Within HSE06, BiCu2SbS4 (space group Pmn21) (wavelength: 1550) is found to have a refractive index n at 1550 nm from the HSE06 band structure of 3.25 and a birefringence Δn (λ = 1550 nm, HSE06 bands) of 0.089.